First-principles data

DFT-r2SCAN run on a-InGaZnO4 model prepared by cooling at 270 K/ps, Ga atom (neighbours O at 1.80, 1.83 and 1.90 Å; H at 1.58 Å; nearest metal In at 2.95 Å; 1.58 Å from the defect) at an O vacancy holding one H (charge +1; as H on metal; the missing O was bonded to 2 In and 1 Ga; nearest metals Ga at 1.9 Å, In at 2.1 Å, In at 2.5 Å, Ga at 3.5 Å and In at 3.5 Å) (remark: such values missed their lab check; a learned potential made the glass) finished: quadrupole coupling C_Q of ⁷¹Ga = 25.7 MHz, field-gradient asymmetry η = 0.41
PBE0-D3(BJ)/SMD//B3LYP-D4 with no outer waters run on [Zn(H2O)6]²⁺ + C2H4NO2⁻ = [Zn(C2H4NO2)(H2O)4]⁺ + 2 H2O (aqueous), ligand, in any protonation state: acetohydroxamate (remark: the same calculation in ωB97M-V/SMD missed its lab check; the method's mean absolute error on like measurements is 8.8 log units) finished: log10 of the binding constant at 25 °C = 16.1
LAK on r²SCAN geometries run on a-Ga2O3, Ga atom (bonded to 5 O; 3.95 Å from the defect) at interstitial H (charge -1; as a hydroxyl; nearest metals Ga at 2.4 Å, Ga at 2.7 Å, Ga at 2.8 Å, Ga at 2.9 Å and Ga at 3.1 Å) (remark: such values missed their lab check; a learned potential made the glass; metals trap two of the electrons, and in HSE06 such forms are almost never as stable as charge +1) finished: quadrupole coupling C_Q of ⁷¹Ga = -16.9 MHz
ωB97M-V//PBE0-D3(BJ) run on the gas-phase reaction GeF3Cl → GeF2Cl + F finished: bond dissociation enthalpy at 298 K = 504.7 kJ/mol, Gibbs energy of reaction at 298 K and 1 bar = 459 kJ/mol, Gibbs energy of reaction at 500 K and 1 bar = 427 kJ/mol, Gibbs energy of reaction at 700 K and 1 bar = 396 kJ/mol
binary-encounter-Bethe (BEB) theory on Hartree-Fock orbitals with an ωB97M-V threshold run on gaseous TaS2, name: tantalum disulfide (remark: not checked against measurements; Hartree-Fock's electronic state may differ from DFT's) finished: total electron-impact ionization cross section at 70 eV = 13.0 Å², total electron-impact ionization cross section at 100 eV = 12.0 Å², total electron-impact ionization cross section at 200 eV = 8.95 Å², total electron-impact ionization cross section at 500 eV = 5.01 Å², total electron-impact ionization cross section at 1000 eV = 2.98 Å²
detailed balance with unit sticking on RPBE//rev-vdW-DF2 run on CO2 adsorbed on the Mo(111) surface (remark: the same calculation in rev-vdW-DF2 missed its lab check on binding energies) finished: log10 of the desorption rate constant in s⁻¹ (200 °C) = 2.6, log10 of the desorption rate constant in s⁻¹ (300 °C) = 5.0, log10 of the desorption rate constant in s⁻¹ (400 °C) = 6.6
ωB97X-D3(BJ) run on gaseous WF3Cl3⁺, doublet, cation of: trichlorotrifluorotungsten finished: Hirshfeld charge on the W atom = 0.86 e, least positive Hirshfeld charge on one F atom = -0.11 e, most positive Hirshfeld charge on one F atom = -0.08 e, least positive Hirshfeld charge on one Cl atom = 0.14 e, most positive Hirshfeld charge on one Cl atom = 0.16 e, Hirshfeld spin population on the W atom = 0.00
ωB97X-D3(BJ) run on SnHCl3···Al(CH3)2Cl product complex formed by gas-phase ligand exchange between SnCl4 and AlH(CH3)2, singlet spin state finished: Sn-Cl distance (bond that the reaction breaks) = 2.85 Å, Sn-Cl Mayer bond order (bond that the reaction breaks) = 0.33, Al-H distance (bond that the reaction breaks) = 3.79 Å, Al-H Mayer bond order (bond that the reaction breaks) = 0.00, Sn-H distance (bond that the reaction forms) = 1.68 Å, Sn-H Mayer bond order (bond that the reaction forms) = 0.91
DFT-r2SCAN run on gallium zinc oxide (amorphous, 1 Ga per 5 Zn), Zn atom (bonded to 4 O; 2.78 Å from the defect) at interstitial H (charge +1; as a hydroxyl; nearest metals Zn at 2.6 Å, Zn at 2.7 Å, Zn at 2.8 Å, Zn at 3.0 Å and Zn at 3.0 Å) (remark: not checked against measurements; a learned potential made the glass; includes a lasting rearrangement of the glass; without the cell's charged background, about 0.2 eV higher per unit of positive charge; with the core hole its sign may differ) finished: initial-state Zn 1s binding-energy shift (relative to its element's mean in the defect-free film) = 0.19 eV, initial-state Zn 1s binding-energy shift (relative to the same atom without the defect) = 0.27 eV
r²SCAN-D4//ωB97X-D3(BJ) run on gas-phase dissociative ionization e⁻ + SeHPh → SeH + Ph⁺ + 2 e⁻ (remark: not checked against measurements) finished: thermochemical threshold energy at 0 K = 11.26 eV
ωB97M-V/SMD//B3LYP-D4 run on fifth transition state in the aqueous cleavage of the Si-N bond of Si(NH2)2F-NHSiH3 (a cluster model of silicon nitride) by H3PO4, 4 further explicit waters, etchant at 1 mol/L, associative path; at this point: 2 H transfers finished: Si-N Wiberg bond order (bond to the leaving group) = 0.56, intrinsic atomic orbital charge on the central Si = 1.79 e, intrinsic atomic orbital charge on the leaving N = -1.05 e
LC-ωPBE-D3(BJ)/SMD//B3LYP-D4 run on the aqueous cleavage of the Hf-O bond of Hf(OH)3-OHf(OH)3 (a cluster model of HfO2) by H3PO4, 3 further explicit waters, etchant at 1 mol/L, a path on which the metal first binds the new group (remark: this method missed its lab check; a lower path may exist; the metal has fewer neighbors than in many solids, so may react far more easily than its film; the metal may hold too few waters; ωB97M-V's barriers on metals are below measured ones; forms with a further bridge, which can be much lower, were left out) finished: Gibbs energy barrier at 25 °C (largest rise from the reactants or any minimum reached first, even off the path) = 50.8 kJ/mol, log10 of the Eyring rate per bond in s⁻¹ (25 °C, 1 mol/L of etchant) = 3.9
r²SCAN ΔSCF run on non-crystalline In–Ga–Zn oxide with [In]:[Ga]:[Zn] = 2:3:1, Zn atom (neighbours O at 1.93, 1.96, 1.99 and 2.05 Å; nearest metal Ga at 2.98 Å), pristine, quenched model 2 (remark: not checked against measurements; a learned potential made the glass) finished: core-level Zn 2p binding-energy shift (relative to its element's mean in the defect-free film) = 0.15 eV
PBE0-D3(BJ)//ωB97X-D3(BJ) run on the gas-phase ion-pair formation e⁻ + TiCl3(OSiH3) → TiCl3⁻ + SiH3O⁺ (rearranged) + e⁻ (remark: not checked against measurements) finished: thermochemical threshold energy at 0 K = 8.82 eV
DFT-r2SCAN run on indium zinc oxide (amorphous, 1 In per 3 Zn), O atom (bonded to 2 In and 2 Zn; 3.25 Å from the defect) at an O vacancy holding one H (charge +1; as H on metal; the missing O was bonded to 1 In and 3 Zn; nearest metals Zn at 1.9 Å, Zn at 2.0 Å, In at 2.3 Å, Zn at 2.4 Å and Zn at 3.1 Å) (remark: not checked against measurements; a learned potential made the glass; without the cell's charged background, about 0.2 eV higher per unit of positive charge; with the core hole its sign may differ) finished: initial-state O 1s binding-energy shift (relative to its element's mean in the defect-free film) = 0.09 eV, initial-state O 1s binding-energy shift (relative to the same atom without the defect) = 0.16 eV
r²SCAN on HSE06 geometries run on monoclinic ZrO2 (P2_1/c, No. 14), germanium replacing zirconium (Ge_Zr), charge -1, spin 1/2, about C1 symmetry, nucleus: Zr with 7 O at 2.04 to 2.28 Å, 3.65 Å from the atom with the most spin (remark: this charge is never the stable one; the isotropic part is numerically unsure by about 3 MHz; the isotropic part lacks core polarization; in a test radical the isotropic part was over 25% off the all-electron value) finished: isotropic ⁹¹Zr hyperfine coupling a = -6.30 MHz
r²SCAN+rVV10 run on adsorbate-free Cu(111), surface Cu atom (bonded to 9 Cu, and to C of the adsorbate; 0.1 Å above the adsorbate-free surface's top heavy atom; one of 3 alike) beside reacted ZnEt2 (split into C2H5Zn (on Cu) and C2H5 (on Cu)), surface coverage 0.67 nm⁻² (remark: other products may be lower) finished: shortest bond length Cu-Cu = 2.46 Å, longest bond length Cu-Cu = 2.57 Å, bond length Cu-C (to the adsorbate) = 2.27 Å
r²SCAN+rVV10 run on HCl adsorbed on α-quartz SiO2(10-10) with 7.6 vicinal silanols per nm², associative (non-dissociative) adsorption at 0.76 nm⁻² (remark: this method missed its lab check) finished: adsorption energy (negative if bound) = -0.40 eV
PBEsol + Boltzmann transport with a constant mean free path run on WGe2 (Pnma, No. 62), after r2SCAN structural relaxation, unit cell with b < a < c (remark: the same calculation in r2SCAN missed its lab check) finished: apparent carrier density from the size of the mean Hall coefficient at 295 K = 0.805 ×10²² cm⁻³, Hall mobility at 295 K per nm of mean free path = 1.28 cm²/(V s)
PW6B95-D3(BJ)//ωB97X-D3(BJ) run on intermediate of the gas-phase ligand exchange Rh(MeCp)(chd) + AlH3 → RhH(chd) + AlH2(MeCp), singlet, with both the old and the new bonds; chd: 1,3-cyclohexadiene (remark: not checked against measurements) finished: enthalpy at 298 K relative to the separated reactants = -76.8 kJ/mol
transition-state theory on rev-vdW-DF2//r²SCAN+rVV10 run on amorphous Si3N4 with 4.3 NH2 and 4.3 NH per nm², reaction N-H* + Ru(EtCp)2 → N-Ru(EtCp)* + EtCpH (Ru(EtCp)2 = bis(ethylcyclopentadienyl)ruthenium) at a full inhibitor layer of trichloro(propyl)silane (bound by Si(nPr)Cl3 + H* → SiC3H7Cl2* + HCl; 2.6 per nm²), 1.16 nm² cell, gas at 10 Pa (remark: not checked against measurements; a higher saddle may lie on the way; its edge-sharing tetrahedra may be unusually reactive; one patch of a glass that a learned potential made; the slab has a lower form; with estimated vibrations) finished: Arrhenius activation energy of the reaction from the adsorbed state (250 °C) = 4.01 eV, log10 of the rate constant of the reaction from the adsorbed state in s⁻¹ (250 °C) = -25.7, log10 of the reverse rate constant in s⁻¹ (250 °C) = 2.8, log10 of the reaction probability per collision (250 °C) = -37.2
RPBE on rescaled r²SCAN geometries run on Ir (Fm-3m, No. 225), freestanding (111) thin film (t = 1.11 nm), 5 layers of atoms, upper face decorated with ordered hydrogen adatoms (7.8 nm⁻²), J ∥ [10-1], T = 300 K (remark: not checked against measurements) finished: ballistic conductance per width = 21.0 G₀/nm, ballistic conductance per cross-sectional area = 1.45 ×10¹⁵ S/m², ratio to the bulk's ballistic conductance per area = 0.729, ratio to the bulk's conductivity (at the same constant relaxation time) = 0.523, ratio to the clean film's ballistic conductance (along the same crystal direction) = 0.810
transition-state theory on optB88-vdW//r²SCAN+rVV10 run on clean tungsten (110) surface, reaction Mo(CO)6 → Mo(CO)6* (between the inhibitors) at a full inhibitor layer of ethanol (bound by EtOH → C2H5O* + ½ H2; 6.7 per nm²), 1.48 nm² surface unit cell, gas-phase pressure of 10 Pa (remark: not checked against measurements; from a constrained structure, not a true saddle; the inhibitors move aside, over an unknown barrier; the top may be a constrained point on the way into the layer; with estimated vibrations) finished: log10 of the net rate per site in s⁻¹, ignoring competing reactions (150 °C) = -29.8, log10 of the net rate per site in s⁻¹, ignoring competing reactions (250 °C) = -24.6, log10 of the net rate per site in s⁻¹, ignoring competing reactions (350 °C) = -20.9
HSE06 on r²SCAN geometries run on non-crystalline In–Ga–Zn oxide with [In]:[Ga]:[Zn] = 2:1:3, O atom (bonded to 3 In and 1 Zn; 2.76 Å from the defect) at an O vacancy (charge 0; the missing O was bonded to 2 In and 1 Zn; nearest metals Zn at 1.7 Å, In at 1.9 Å, In at 2.1 Å, In at 3.3 Å and Zn at 3.5 Å) (remark: such values missed their lab check; a learned potential made the glass; it may ionize in a larger cell) finished: quadrupole coupling C_Q of ¹⁷O = 2.33 MHz